First-principles data

Q: What does PBEsol give for LaYMn2Co2As4 (C222, No. 21) (lattice fixed to that of LaYMn2Co2P4) (remark: without LO-TO splitting)?
A: The highest Γ-point phonon frequency is 393 cm⁻¹.